Simulation summary

Hf3AlN2 in P6_3/mmc, neutral Al-on-Hf antisite defect (6-fold site), 48-atom cell, from the pure elements | HSE06 (remark: doubtful: it includes the strain energy of another functional's geometry) | ΔE_f: 2.59 eV
Bi2Te2Se in P21/m, (010) surface, 8.7 Å film | HISS (remark: doubtful: it includes the strain energy of another functional's geometry) | surface energy σ: 0.17 J m-2
Ru2CuAl3 in Pmma, (100) face, 10.4 Å film | r²SCAN | surface energy σ: 2.14 J m-2
Sr3Au2Sn in P4/mmm, (110) face, 8.0 Å film | PET-OMat-S (machine-learned potential) | surface energy σ: 0.38 J m-2
WNi5PtCu5 in Cm | r²SCAN | heat of formation: -0.01 eV per atom
TaNb5C3Se6 in Cm | r²SCAN+D3(BJ)-ATM | heat of formation: -0.93 eV per atom
CaMnCl4, Al at the Mn position in a sheet, 1 in 6 | r²SCAN | cell parameter a: 3.869 angstrom | b-axis lattice constant: 6.696 angstrom | thickness excluding van der Waals radii: 2.933 angstrom | average of the 6 shortest interatomic distances from the doping site: 2.369 angstrom | relative variation of the area per atom: -0.912 %
In6P5As in Pm, S at the P position (site 2 of 5), 1 in 10 | HSE06 (remark: doubtful: it includes the strain energy of another functional's geometry) | substitution energy E_sub: 0.38 eV
YSc2H3I6 in Cm | mBEEF (remark: doubtful: it includes the strain energy of another functional's geometry) | mixing energy relative to ScHI2 and YHI2 in the R3m structure: 7.177 meV/atom
Au2GaSn2 in Cmc2_1, (010) face, 13.0 Å film | LDA | near-Fermi-level density of states (DOS, window half-width ≈ 0.2 eV): 0.329 states/eV per atom
PtNiCu6 in C2/m, (010) face, 5.5 Å film | r²SCAN | surface energy σ: 1.91 J m-2
SrAgCrTe3 in P21/m, (010) surface, 8.4 Å film | r²SCAN | nearest-neighbor distance averaged over all atoms: 2.774 angstrom | geometric slab thickness excluding atomic radii: 7.915 angstrom | shortest nearest-neighbor distance: 2.612 angstrom
In3Ga5P8 in Amm2 | AK13 | calculated widest band gap in the vicinity of the Fermi level: 2.139 eV | calculated occupied-unoccupied gap: 2.139 eV
AlB3P2As2 in P3m1, (11-20) face, 5.1 Å film | r²SCAN | nearest-neighbor distance averaged over all atoms: 2.011 angstrom | geometric slab thickness excluding atomic radii: 4.406 angstrom | shortest nearest-neighbor distance: 1.876 angstrom
SnPtO4, nanosheet | HSEsol | calculated widest band gap in the vicinity of the Fermi level: 3.856 eV | calculated occupied-unoccupied gap: 3.856 eV
RhPt8Pd2 in C2/m, (100) face, 6.8 Å film | HSE12s | near-Fermi-level density of states (DOS, window half-width ≈ 0.2 eV): 0.684 states/eV per atom